Computed values

- gas-phase reaction Se(NEt2)2 → Se(NEt2) + NEt2: a collision-limit estimate on CCSD(T)//PBE0-D3(BJ) (remark: not checked against measurements) log10 k_∞ (s⁻¹), upper bound, 200 °C 0.7, log10 k_∞ (s⁻¹), upper bound, 300 °C 4.1, log10 k_∞ (s⁻¹), upper bound, 400 °C 6.5
- gas-phase reaction Co(CO)4 → Co(CO)3 + CO: a collision-limit estimate on PBE0-D3(BJ) (remark: not checked against measurements) log10 k_∞ (s⁻¹), upper bound, 200 °C 4.1, log10 k_∞ (s⁻¹), upper bound, 300 °C 6.4, log10 k_∞ (s⁻¹), upper bound, 400 °C 8.1
- gas-phase reaction In(hfac)3 → In(hfac)2 + hfac, hfac: hexafluoroacetylacetonato: a collision-limit estimate on PBE0-D3(BJ) (remark: not checked against measurements) log10 k_∞ (s⁻¹), upper bound, 200 °C -19.5, log10 k_∞ (s⁻¹), upper bound, 300 °C -12.2, log10 k_∞ (s⁻¹), upper bound, 400 °C -7.1
- gas-phase reaction Si(allyl)H3 → SiH3 + allyl: a collision-limit estimate on r²SCAN-D4//PBE0-D3(BJ) (remark: not checked against measurements) log10 k_∞ (s⁻¹), upper bound, 200 °C -11.1, log10 k_∞ (s⁻¹), upper bound, 300 °C -6.1, log10 k_∞ (s⁻¹), upper bound, 400 °C -2.5